{"formula": "C11H13BrN2O", "sg": "P2_1", "xc": "r2SCAN+rVV10", "conduction-band density-of-states effective mass [m0]": 12, "conduction band effective density of states Nc at 300 K [cm⁻³]": 9.9e+20, "ΔE to next CB [eV]": 0.00, "hole mass [m0]": 24, "density-of-states mass md* for holes [m0]": 18, "hole effective density of states (Nv) at 300 K [cm⁻³]": 1.9e+21}
{"formula": "UMg2K3Se6", "sg": "C2/m", "xc": "r2SCAN+rVV10", "conduction-band density-of-states effective mass [m0]": 8.2, "conduction band effective density of states Nc at 300 K [cm⁻³]": 5.9e+20, "spacing of the two lowest conduction bands in the spin channel of the CBM [eV]": 0.01, "density-of-states mass md* for holes [m0]": 23, "hole effective density of states (Nv) at 300 K [cm⁻³]": 2.8e+21, "VB1–VB2 splitting in the spin channel of the VBM [eV]": 0.12}
{"formula": "La13Gd3O24", "sg": "C2", "xc": "DFT-r2SCAN", "conduction-band density-of-states effective mass [m0]": 0.59, "conduction band effective density of states Nc at 300 K [cm⁻³]": 1.2e+19, "spacing of the two lowest conduction bands in the spin channel of the CBM [eV]": 0.32, "energy distance to the bottom of the conduction band of opposite spin [eV]": 0.02, "hole mass [m0]": 9.0, "density-of-states mass md* for holes [m0]": 7.2}
{"formula": "C5H5CuN3O5", "sg": "Pnma", "xc": "r2SCAN+rVV10", "conduction-band density-of-states effective mass [m0]": 19, "conduction band effective density of states Nc at 300 K [cm⁻³]": 2.1e+21, "spacing of the two lowest conduction bands in the spin channel of the CBM [eV]": 0.00, "hole mass [m0]": 31, "in-plane mh* [m0]": 23, "density-of-states mass md* for holes [m0]": 16}